1. MgScPt [P31m]: HSE06 hybrid DFT density of states within about 0.4 eV of the Fermi level 0.566 states/eV per atom
2. IrAl3 [P63/mmc], As substituting for Ir, 12.5% As: DFT-LDA density of states within about 0.4 eV of the Fermi level 0.250 states/eV per atom
3. Sc₁₀Ge₃Te₃ [P6̄2m], neutral Ge-on-Te antisite, 32-atom cell: r2SCAN+D3(BJ)-ATM density of states within about 0.4 eV of the Fermi level 0.733 states/eV per atom
4. MgHg₃SeTe₃ [R3m], As at the Te position (next to 1 Hg and 3 Mg), 1 in 12: r2SCAN meta-GGA lattice constant a 4.527 Å, lattice constant c 44.54 Å, mean distance from the doped site to its 4 nearest neighbours 2.548 Å, change in volume per atom -1.845 %
5. MnBiSe₂Br, film, in (001) orientation,, about 13 Å thick, with In for the outermost Bi: DFT (PBEsol) density of states within about 0.2 eV of the Fermi level 0.259 states/eV per atom, spin polarisation near the Fermi level 99.85 %, largest spin moment on one atom 4.097 μB
6. FeIr₇ [I4/mmm], Pt at the Fe position, 1 in 4: PET-OMat-S (machine-learned potential) substitution energy 0.48 eV
7. gadolinium tantalate [P2/c], Hf at the Ta position, 25% Hf: HSE06 hybrid DFT calculated widest gap near the Fermi level 4.772 eV, net spin moment of the cell 27 μB, largest spin moment on one atom 6.947 μB
8. Au9Cu2Ag [Cmmm]: PET-OMat-S (machine-learned potential) shear modulus (Hill average) 16.23 GPa, Young's modulus (Hill average) 46.73 GPa, highest zone-centre vibration of the computed cell 170.9 cm⁻¹, energy of mixing from Au3Cu and Au3Ag in the P4/mmm structure 17.04 meV/atom, Poisson's ratio (Hill average) 0.439, longitudinal speed of sound in a polycrystal 3.026 km/s
9. SrLaIr₂Ga₂(112̄0) slab [P3̄m1], 4.3 Å film: DFT (PBEsol) work function 3.04 eV
10. LaNi₄B [P6/mmm]: HSE06 hybrid DFT density of states within about 0.4 eV of the Fermi level 0.331 states/eV per atom
11. Co₂Al₃ [I4/mmm], Cu at the Co position, 1 in 10: DFT (PBEsol) density of states within about 0.4 eV of the Fermi level 0.462 states/eV per atom, spin polarisation near the Fermi level -2.96 %, net spin moment of the cell 3.146 μB, largest spin moment on one atom 0.568 μB
12. BeCdSe2 [Pna21], (100) surface, 13.5 Å film: PET-OMat-S (machine-learned potential) surface energy 0.29 J/m2
13. ordered Ca₃Ga₀.₅Al₀.₅ [I4/mmm]: MACE-MPA-0 (machine-learned potential) bulk modulus 22 GPa
14. Mg₃ScPt₁₂ [P4/mmm], neutral missing Pt atom (site 3 of 5), 32-atom cell, from the pure elements: DFT (PBEsol) formation energy 2.07 eV
15. CaPt₄Al₆ [P6̄m2], Hg at the Al position (5-fold site), 1 in 18: DFT (PBEsol) density of states within about 0.4 eV of the Fermi level 0.362 states/eV per atom
16. CsRbNaYCl6 [F-43m]: r2SCAN meta-GGA volume 30.4 Å³/atom